Calculated properties

With RPBE//rev-vdW-DF2, we obtain for formation of TiCl3* and CH4* from Ti(CH3)Cl3* and H* on Al-terminated γ-TiAl(110) (remark: a much lower path may exist) an E_TS − E_IS, with the reactants adsorbed separately as the initial state of 1.28 eV.